First-principles data

tetragonal Ag2BaF8 (space group I-4)
functional: hybrid DFT (HSE06)
high-frequency dielectric constant: 2.66
RI: 1.63
birefringence: 0.168
optical reflectivity at photon energies below Eg: 0.057
electronic polarisability: 14.5 Å³ per formula unit

monoclinic BeZnS2 (space group Cm)
functional: hybrid DFT (HSE06)
high-frequency dielectric constant: 5.07
RI: 2.25
birefringence: 0.026
optical reflectivity at photon energies below Eg: 0.148
electronic polarisability: 9.26 Å³ per formula unit

monoclinic MoZnO4 (space group P21/c)
functional: DFT (r2SCAN)
high-frequency dielectric constant: 3.69
ε0 − ε∞: 5.12
RI: 1.92
birefringence: 0.046
optical reflectivity at photon energies below Eg: 0.099
electronic polarisability: 9.44 Å³ per formula unit

fischesserite (AuAg3Se2)
functional: DFT (r2SCAN)
high-frequency dielectric constant: 13.0
ε0 − ε∞: 9.27
RI: 3.61
birefringence: 0.000
optical reflectivity at photon energies below Eg: 0.320
electronic polarisability: 24.1 Å³ per formula unit

alpha-CaB2H8 (space group Fddd)
functional: DFT (r2SCAN)
remark: has imaginary modes
high-frequency dielectric constant: 2.64
ε0 − ε∞: 2.93
RI: 1.63
birefringence: 0.040
optical reflectivity at photon energies below Eg: 0.057
electronic polarisability: 8.81 Å³ per formula unit

monticellite (CaMgSiO4) (space group Pnma)
functional: hybrid DFT (HSE06)
high-frequency dielectric constant: 2.67
RI: 1.63
birefringence: 0.004
optical reflectivity at photon energies below Eg: 0.058
electronic polarisability: 7.26 Å³ per formula unit
observed: refractive index 1.65 (monticellite, at 589 nm, single value), size of the birefringence 0.017 (monticellite, at 589 nm)

ZrRuTe (space group F-43m)
functional: hybrid DFT (HSE06)
high-frequency dielectric constant: 14.5
RI: 3.80
birefringence: 0.000
optical reflectivity at photon energies below Eg: 0.341
electronic polarisability: 12.2 Å³ per formula unit

Ca2InSbO6 (space group P21/c)
functional: DFT (r2SCAN)
high-frequency dielectric constant: 3.90
ε0 − ε∞: 12.0
RI: 1.97
birefringence: 0.014
optical reflectivity at photon energies below Eg: 0.107
electronic polarisability: 14.6 Å³ per formula unit

orthorhombic TlSCN (space group Pbcm)
functional: hybrid DFT (HSE06)
high-frequency dielectric constant: 4.28
RI: 2.07
birefringence: 0.231
optical reflectivity at photon energies below Eg: 0.121
electronic polarisability: 10.8 Å³ per formula unit

CdI2-type MgI2 (space group P-3m1)
functional: r²SCAN and r²SCAN+rVV10
high-frequency dielectric constant: 3.97
ε0 − ε∞: 3.17
RI: 1.99
birefringence: 0.108
optical reflectivity at photon energies below Eg: 0.110
electronic polarisability: 12.2 Å³ per formula unit

cubic ZnMg3S4 (space group P-43m)
functional: DFT (r2SCAN)
high-frequency dielectric constant: 4.13
ε0 − ε∞: 2.71
RI: 2.03
birefringence: 0.000
optical reflectivity at photon energies below Eg: 0.116
electronic polarisability: 21.3 Å³ per formula unit

monoclinic CoCuOS (space group P21/m)
functional: hybrid DFT (HSE06)
high-frequency dielectric constant: 8.86
RI: 2.98
birefringence: 0.774
optical reflectivity at photon energies below Eg: 0.247
electronic polarisability: 10.0 Å³ per formula unit